First-principles data

a (010)-oriented monoclinic Ga2SSeTe surface [#9] (t_film = 13.7 Å) was studied in DFT-HSE06, where its computed smallest direct gap equals 1.748 eV. Within DFT-HSE06, trigonal AlGa2InP4 [#156] is found to have a computed smallest direct gap of 1.852 eV. Within mBEEF, a sheet of Li2PtBr6 [P-31m] (1 layer) is found to have a computed smallest direct gap of 2.578 eV. a (11-20)-oriented rhombohedral BaSeSrTe surface [#160] (t_film = 11.6 Å) was studied in WC, where its computed smallest direct gap equals 1.450 eV. Within r²SCAN+D3(BJ), a (100)-oriented orthorhombic BiO3Sc surface [#62] (t_film = 11.7 Å) is found to have a computed smallest direct gap of 2.903 eV. Within DFT-PBEsol, a (100)-oriented orthorhombic CdPb2S3 surface [#71] (t_film = 8.0 Å) is found to have a computed smallest direct gap of 1.599 eV. CaAg2S2 [P-3m1] was studied in LDA+SOC, where its computed smallest direct gap equals 0.746 eV. Within DFT-r2SCAN, a (11-20)-oriented rhombohedral AlAs3Ga4N2 surface [#160] (t_film = 3.7 Å) is found to have a computed smallest direct gap of 2.371 eV.